compound; symmetry; case; method; remark; ionization energy [eV]; experimental value
SnGeSe2; Pmc2_1, #26; 2D sheet, 2-layer; rev-vdW-DF2; doubtful; 4.97; -
SiSe2; I-42d, #122; (110) surface plane, 8.0 Å thick film; PBE0@PBE; -; 7.24; -
GeSiP2; Cm, #8; (010) surface plane, 6.9 Å thick film; BLYP; -; 4.72; -
matlockite-type SrFBr; P4/nmm, #129; (100) surface plane, 10.4 Å thick film; PBE; -; 5.94; -
In2GaP3; Imm2, #44; (010) surface plane, 12.1 Å thick film; WC; -; 5.08; -
Si2GeN4; P2_1/m, #11; (010) surface plane, 7.4 Å thick film; HSE06@PBE; -; 6.71; -
LiInTe2; P3m1, #156; (11-20) surface plane, 4.5 Å thick film; PBEsol; -; 5.82; -
ZrPtSe2Te2; -; sheet; LDA; doubtful; 5.01; -
TiO2(B); -; (100) surface plane, 17.3 Å thick film; PBEsol+U; -; 7.23; TiO2 (anatase, I41/amd): ionisation energy 7.3 eV (valence band maximum relative to vacuum)
TaIrS4; Pmn2_1, #31; 2D sheet, 2-layer; PBE+D3(BJ); doubtful; 5.61; -
InGaAsSb; R3m, #160; (11-20) surface plane, 8.5 Å thick film; r²SCAN+SOC; -; 4.89; -
AlInGaPSb2; C2221; (110) surface, 11.5 Å film; LDA; -; 4.58; -